Calculated properties

zinc blende InP, complex formed by Be substituting for In and N substituting for P (Be_In–N_P), charge +2, Cs symmetry, atom: the defect's N, with 1 Be and 1 P as neighbours
functional: DFT-r2SCAN
bond angle θ(Be-N-P): 130 degrees